| compound | symmetry | case | method | result |
|---|---|---|---|---|
| NpAu2Si2 | I4/mmm | neutral Si vacancy, 25-atom cell | GGA-PBEsol | mean density of states in a window of roughly ±0.4 eV centred on E<sub>F</sub> 1.531 states/eV per atom; spin polarization near the Fermi level 77.40 %; total magnetization of the cell 19.18 μB; largest atomic spin magnetic moment 3.675 μB |
| K2UBr6 | Fm-3m | - | PBEsol+U+SOC | net magnetization 0.17 μB per atom |
| monoclinic Ti<sub>5</sub>MnRh<sub>6</sub> | P2/m | v<sub>Rh</sub> (q = 0) (12-fold site), 24-atom supercell, referenced to the pure elements | r²SCAN | formation energy E<sub>f</sub> 2.27 eV |
| orthorhombic CaAg<sub>2</sub>TeSe<sub>4</sub> | Imma | Te<sub>Ca</sub> (q = 0), 32-atom supercell | GGA-PBEsol | mean density of states in a window of roughly ±0.4 eV centred on E<sub>F</sub> 0.282 states/eV per atom |